Calculated properties

| Formula | Symmetry | System | Theory | Remark | Bond distance r_Ti–O (bond with the largest elongation, shear strain 3.5%) [angstrom] | Bond distance r_Ti–O (bond with the largest elongation, shear strain 7%) [angstrom] | Bond distance r_Ti–O (bond with the largest elongation, shear strain 10.5%) [angstrom] | Bond distance r_Ti–O (bond with the largest elongation, shear strain 14%) [angstrom] | Bond distance r_Ti–O (bond with the largest elongation, shear strain 17.5%) [angstrom] | Bond distance r_Ti–O (bond with the largest elongation, shear strain 21%) [angstrom] |
|---|---|---|---|---|---|---|---|---|---|---|
| TiO<sub>2</sub> (titanium dioxide) | P4<sub>2</sub>/mnm, #136 | rutile-type structure, in shear on (110) along [001], other stresses relaxed | DFT-r2SCAN | past the first instability in r2SCAN | 1.983 | 1.991 | 2.004 | 2.024 | 2.053 | 2.095 |